Computed values

Crystal	Symmetry	Functional	Volume [Å3/atom]
lithium yttrium antimonide Li<sub>3</sub>YSb<sub>2</sub>	P-3m1	r²SCAN	21.4
ordered Mg<sub>0.25</sub>Cd<sub>0.25</sub>Zn<sub>0.5</sub>O	I-42m	HSE	12.9
barium zinc phosphide Ba<sub>2</sub>ZnP<sub>2</sub>	Ibam	r2SCAN+rVV10	28.2
Pr2Cu7Al3	P2/m	r²SCAN	16.2